- Zr3Cu5ZnIn in R3m: r²SCAN B0 130 GPa